Simulation summary

SrZnOTe (Cmc21) by r2SCAN meta-GGA → Zn–O nearest-neighbor distance 1.95 angstrom, Sr–O nearest-neighbor distance 2.45 angstrom, Zn–Te nearest-neighbor distance 2.71 angstrom
CaLaRh₂In₄ (Amm2) by r2SCAN meta-GGA → La–Rh nearest-neighbor distance 2.69 angstrom, Rh–In nearest-neighbor distance 2.74 angstrom, Ca–Rh nearest-neighbor distance 2.82 angstrom
Sc₂IrPtAl₄ (Amm2) by r2SCAN meta-GGA → Ir–Al nearest-neighbor distance 2.51 angstrom, Pt–Al nearest-neighbor distance 2.53 angstrom, Sc–Ir nearest-neighbor distance 2.72 angstrom, Sc–Pt nearest-neighbor distance 2.73 angstrom
Pd2InSi (P21/c) by r2SCAN meta-GGA → Pd–Si nearest-neighbor distance 2.43 angstrom, Pd–In nearest-neighbor distance 2.73 angstrom